Calculated properties

formula; space group; case; functional; remark; result
tetragonal AgGa6Sn; #123; neutral Ga-on-Ag antisite defect, 32 atoms/cell; HSE; doubtful; DOS within ~0.4 eV of E_F 0.321 states/eV per atom
Co8Pt; I4/mmm; -; PET-OMat-S (machine-learned potential); -; formation energy per atom 0.0 eV per atom
LaCuZr2N4; P21/m; Pb substituting for Cu, 1 in 4; GGA-PBEsol; -; calculated HOMO-LUMO gap 0.000 eV
Rb2MnF5; P4/mmm; -; GGA-PBEsol; not the ground state; net magnetization 0.5 Bohr magnetons per atom
monoclinic SrCuMnSe3; #11; -; BEEF-vdW; doubtful: it includes the strain energy of another functional's geometry; formation energy per atom -0.9 eV per atom
(0 0 1) tetragonal Ti2As surface; #139; t_film = 14.1 Å; GGA-PBEsol; -; surface energy σ 1.8 J m-2
MoSeTe; -; P incorporated on the Te sublattice in a sheet, substitution level 1/12; HSEsol; -; "calculated largest E_g near the Fermi energy 0.857 eV; calculated HOMO-LUMO gap 0.682 eV; total magnetic moment per cell 1 μB; max. atomic spin moment m_s 0.211 μB"
orthorhombic CaMgGe; #62; As incorporated on the Ge sublattice, substitution level 1/8; GGA-PBEsol; -; calculated HOMO-LUMO gap 0.000 eV
(1 0 0) tetragonal YRhNiB2C surface; #119; t_film = 7.2 Å; GGA-PBEsol; -; surface energy σ 2.4 J m-2
monoclinic Zr2TiS4Se2; #8; two-dimensional structure, 1 monolayer; r2SCAN+D3(BJ); doubtful; ionization potential (IP) 6.1 eV
(1 0 0) tetragonal CdHg2Zn2Te5 surface; #119; t_film = 8.9 Å; HSE; -; electron affinity (EA) 3.8 eV
CaPdAl2Si; Fmm2; -; GGA-PBEsol; -; average volume per atom 18 Å^3/atom
PtAu2; I4/mmm; -; r²SCAN; -; "lattice constant a 2.885 Å; c 12.03 Å"
PtAgBi2O6; R3; N substituting for O (4-fold site), 1 in 18; SevenNet-l3i5 (machine-learned potential); -; substitution energy 3.3 eV
hexagonal Mg2RhGa; #194; Pb incorporated on the Ga sublattice, substitution level 1/8; r²SCAN; -; "lattice constant a 4.360 Å; c 8.657 Å; average nearest-neighbor distance at the 3-coordinate dopant site 2.647 Å; change in average atomic volume 1.856 %"
KRhSe2; R-3m; (11-20) surface, 3.9 Å film; r²SCAN; -; "mean nearest-neighbour distance 2.607 Å; film thickness measured between the outermost atomic centers 3.054 Å; shortest interatomic distance 2.390 Å"
(0 1 0) orthorhombic Sc5Se4S surface; #71; t_film = 8.0 Å; GGA-PBEsol; -; work function Φ 3.0 eV
orthorhombic Mg2Cd3S5; #44; neutral vacant S site (next to 3 Cd and 1 Mg), 30-atom cell, μ_i = μ_i(pure element); r2SCAN+D3(BJ); -; formation enthalpy 3.4 eV
TiVFeCo; F-43m; Sc substituting for Ti, 1 in 8; PBEsol+DMFT; -; "max. long-lived d moment (PM state) 0.714 μB; maximum short-time (τ = 0) d-shell moment 1.972 μB"
monoclinic Al8As7Sb; #8; neutral Al self-interstitial, 48-atom cell, μ_i = μ_i(pure element); MACE-MPA-0 (machine-learned potential); -; formation enthalpy 1.8 eV
triclinic Fe5Ni4Ir2Ga; #1; -; PET-OMat-S (machine-learned potential); -; "polycrystalline shear modulus in the Voigt-Reuss-Hill approximation 71.50 GPa; Young's modulus E in the Hill approximation 188.8 GPa; highest Gamma-point phonon wavenumber of the calculated cell 270.6 cm^-1; energy of mixing ΔE_mix (reference states: Fe5Ni6Ga and Fe5Ir6Ga, both in space group C2/m) 0.796 meV atom⁻¹; VRH Poisson's ratio 0.320; longitudinal acoustic velocity (polycrystalline average) 4.955 km/s"
triclinic In2NAs; #1; neutral vacant N site (site 2 of 3), 24-atom cell, μ_i = μ_i(pure element); r²SCAN; -; formation enthalpy 1.4 eV
(1 0 0) tetragonal Ru2CoAl3 surface; #129; t_film = 10.4 Å; GGA-PBEsol; -; work function Φ 4.8 eV
tetragonal Hg2GePbP4; #82; -; HSE; -; formation energy per atom 0.1 eV per atom
cubic Li4Y3LuPt4Ge4; #215; -; HSE; -; average volume per atom 17 Å^3/atom
orthorhombic Pd3S; #63; Sb incorporated on the Pd sublattice (10-fold site), doped with 8.33% antimony; DFT-LDA; -; DOS within ~0.4 eV of E_F 0.569 states/eV per atom
triclinic K2AuI2Br3; #1; -; GGA-PBEsol; doubtful; hole effective mass m_h* harmonically averaged over directions 0.230 m_e
monoclinic Y4SbAsSe2; #10; W incorporated on the Sb sublattice, substitution level 1/4; r2SCAN+SOC; -; DOS within ~0.4 eV of E_F 0.419 states/eV per atom
monoclinic Ca2Nb3O8; #12; Ta incorporated on the Nb sublattice (site 2 of 2), substitution level 1/6; GGA-PBEsol; -; substitution energy -0.3 eV
Ti2Nb4Co7; R3m; Hf substituting for Ti (15-fold site), 1 in 8; r²SCAN; -; "DOS within ~0.4 eV of E_F 1.061 states/eV per atom; spin polarisation of the electronic states near the Fermi level -5.20 %; total magnetic moment per cell 36.45 μB; max. atomic spin moment m_s 1.831 μB"
LiFeCl4; I-4; (100) surface, 5.6 Å film; PET-OMat-S (machine-learned potential); -; surface energy σ 0.1 J m-2
Fe2P2O7; -; slab cut parallel to the (010) plane, ≈12 Å thick, Fe → Sn substitution at the outermost Fe sites; HISS; doubtful; ionization potential (IP) 6.7 eV